Simulation summary

dissociation of adsorbed BC into adsorbed B and C on the (0001) surface of ruthenium by rev-vdW-DF2 (remark: this method missed its lab check) -> forward activation barrier from the adsorbed reactant 0.91 eV
the reaction BBr2* → BBr* + Br* on Mo(321) by RPBE//rev-vdW-DF2 -> forward activation barrier from the adsorbed reactant 0.03 eV